DFT results

Rb3Al2GaBi3H3 (No. 146); HSE06 (remark: doubtful: two programs disagree under PBEsol); shortest distance from H to its first shell of neighbours 1.642 Å; longest distance from H to its first shell of neighbours 1.654 Å